Computed values

With rev-vdW-DF2//r2SCAN+rVV10, we obtain for HfCl4 adsorbed on a full inhibitor layer of butanethiol (bound by BuSH + NH2* → C4H9S* + NH3; 3.8 per nm²), less one molecule per cell, on (001)-oriented monoclinic HfO₂ with an aminated surface of 3.8 NH₂ bridges and 3.8 OH bridges per nm² (1.06 nm² cell) (remark: not checked against measurements; the slab has a lower form) a molecular adsorption energy (negative if bound) of -1.74 eV.